| Compound | Symmetry | Case | observed | Theory | Calculated band-gap energy [eV] |
|---|---|---|---|---|---|
| Ho2CN2O2 | P-3m1 | - | - | HSE | 5.08 |
| magnesium cadmium selenide MgCd$_{5}$Se$_{6}$ | R3, No. 146 | - | - | HSE | 1.88 |
| CCl3F3Si | C2/m | at 2 GPa | - | HSE06+D3 | 7.78 |
| Ag$_{7}$Ga$_{2}$ intermetallic | P-3m1, No. 164 | - | - | GGA-PBEsol | 0.00 |
| XeF4 | I4/m | at 8 GPa | - | rVV10 | 2.56 |
| indium gallium aluminum antimonide InGa$_{2}$AlSb$_{4}$ | Ama2, No. 40 | - | - | PBEsol+D3 | 0.00 |
| SSeTe₂Ti₂ | R3m, rhombohedral | - | - | rVV10 | 0.16 |
| scandium indium telluride Sc$_{2}$InTe | P6$_{3}$/mmc, No. 194 | - | - | HSE | 0.00 |
| TiNb$_{3}$W$_{3}$Al intermetallic | R3, No. 146 | [11-20] axis strained uniaxially by +0.75% | - | HSE | 0.00 |
| C$_{7}$H$_{3}$F$_{2}$As | P2$_{1}$/m, No. 11 | - | - | HSE06+D3 | 3.06 |
| barium copper oxide BaCu$_{2}$O$_{3}$ | Cmmm, No. 65 | -1% biaxial strain parallel to (001) | - | HSE | 0.00 |
| scheelite-type lutetium orthovanadate | I4$_{1}$/a, No. 88 | - | LuVO4 (I41/amd): band gap = 3.8 eV (single crystal) | HSE | 4.30 |